Calculated properties

formula; space group; case; theory; result
FeMn5; P-62m; +3.38% [11-20]/[1-100] shear strain; DFT (r2SCAN); "DOS within ~0.2 eV of EF 1.201 states/eV per atom; energy relative to the unstrained structure 4.547 meV atom⁻¹; τ 3.877 GPa"
IrBa2O4; I4/mmm; (110) in-plane biaxial strain of -0.5%; DFT-PBEsol; "DOS within ~0.2 eV of EF 0.509 states/eV per atom; energy relative to the unstrained structure 0.504 meV atom⁻¹; average in-plane stress (σxx + σyy)/2 (tensile > 0) -1.121 GPa"
AlMo2TiN4; P3m1; -; MS1; DOS within ~0.2 eV of EF 0.399 states/eV per atom
AlGa3N2P2; P3m1; at the lattice parameters of Ga3AlN2As2; DFT (LDA); DOS within ~0.2 eV of EF 0.083 states/eV per atom
InCu2Rh; P4/mmm; under uniaxial strain of +2.4% in the [001] direction, other dimensions fixed; r2SCAN+D3(BJ)-ATM+SOC; "DOS within ~0.2 eV of EF 0.224 states/eV per atom; mean carrier speed at the Fermi energy 7.096 10⁵ m/s; energy relative to the unstrained structure 5.221 meV atom⁻¹; uniaxial stress (tension positive) 4.841 GPa"
NiPdFe; I4mm; -; PBEsol+SOC; "DOS within ~0.2 eV of EF 0.785 states/eV per atom; maximum local spin moment 2.784 μB; magnitude of the largest atomic orbital magnetic moment 0.058 μB"
Al3Zn2Y; P6/mmm; -; hybrid DFT (HSE06); DOS within ~0.2 eV of EF 0.337 states/eV per atom
Pd2PtTi; P4/mmm; at the lattice parameters of HfPtPd2; DFT (r2SCAN); "DOS within ~0.2 eV of EF 0.448 states/eV per atom; mean carrier speed at the Fermi energy 2.324 10⁵ m/s; direction-averaged ωp 2.553 eV; Drude ħω_p (ab-plane component) 2.604 eV; c-axis Drude plasma frequency 2.449 eV; directionally averaged resistivity–mean free path product 37.22 10⁻¹⁶ Ω m²"
Si5C3Ge2; I-4m2; (001) in-plane biaxial strain of -0.8%; AM05; DOS within ~0.2 eV of EF 0.176 states/eV per atom
CdRh3Ca2; R-3m; -; hybrid DFT (HSE06); "DOS within ~0.2 eV of EF 0.397 states/eV per atom; G_Hill 42.29 GPa; VRH-averaged elastic modulus E 111.9 GPa; single-crystal elastic constant C11 167.1 GPa; single-crystal elastic constant C12 79.08 GPa; single-crystal elastic constant C13 66.92 GPa"
Pt3S2Se2Te2; P3m1; -; rVV10; "DOS within ~0.2 eV of EF 0.417 states/eV per atom; G_Hill 29.20 GPa; VRH-averaged elastic modulus E 74.54 GPa; single-crystal elastic constant C11 149.3 GPa; single-crystal elastic constant C12 54.43 GPa; single-crystal elastic constant C13 37.59 GPa"
Sn2Mo2LaC; P4/mmm; -; DFT (r2SCAN); DOS within ~0.2 eV of EF 0.578 states/eV per atom